Simulation summary

Within HISS, NiCuAl3 (space group R3m) is found to have a calculated band gap of 0.0 eV. the GaAlNAs(110) surface (space group P222_1, No. 17) (film thickness 10.7 Å) was studied in r2SCAN+rVV10, where its calculated band gap equals 0.3 eV. The (101) surface of Rb2TeO2F4 (space group I4/m) (10.2 Å film) was studied in HISS+SOC, where its calculated band gap equals 6.5 eV. Within DFT-HSE06, the Cu2ZnSiS3Te(010) surface (space group Cm, No. 8) (film thickness 3.8 Å) is found to have a calculated band gap of 2.7 eV.